Computed values

compound  symmetry  method  volume per atom [Å3/atom]
orthorhombic GaSnNO4  Pmn2_1  r²SCAN+rVV10  12.4